Computed values

With LAK, we obtain for fluorite-type silica (remark: doubtful: it includes the strain energy of another functional's geometry) an energy relative to the P1 phase of 1406 meV/atom.